Computed values

Si-H-terminated α-cristobalite SiO₂(101) (4.9 groups/nm²), reaction Si-H* + Hf(NEtMe)4 → Si-NEtMe* + HfH(NEtMe)3 (Hf(NEtMe)4 = tetrakis(ethylmethylamido)hafnium), 1.63 nm² of surface per supercell
functional: r²SCAN+rVV10
remark: this method missed its lab check on barriers; an unconfirmed saddle
activation barrier relative to the adsorbed state: 0.49 eV
transition-state energy relative to the separated reactants: -0.20 eV

clean TiN(100) surface, reaction C8H18O3P* + H2 → OctPO3H2 + H* at a full inhibitor layer of octylphosphonic acid (bound by OctPO3H2 → PC8H18O3* + ½ H2; 5.0 per nm²), 1.78 nm² of surface per supercell
functional: rev-vdW-DF2//r²SCAN+rVV10
remark: r2SCAN+rVV10 missed its lab check on layers' densities and losses; the saddle may be that of another motion
activation barrier relative to the adsorbed state: 1.61 eV
transition-state energy relative to the separated reactants: 1.54 eV

amorphous HfO2 with 6.7 OH per nm², carrying the product of Ru(tmm)(CO)3 → Ru(tmm)(CO)2* + CO, reaction Ru(tmm)(CO)2* + H2 → RuH(CO)2(tmm·H)* (and then RuC6H8O2 leaves to the gas), 1.19 nm² of surface per supercell
functional: HSE06-D3(BJ)//r²SCAN+rVV10
remark: not checked against measurements; one patch of a glass that a learned potential made
activation barrier relative to the adsorbed state: 0.76 eV
transition-state energy relative to the separated reactants: 0.59 eV
ΔE_rxn (separated reactants → adsorbed products, surface annealed): -0.86 eV
ΔE_rxn (separated reactants → separated products, surface annealed): 0.09 eV
by-product desorption energy: 0.95 eV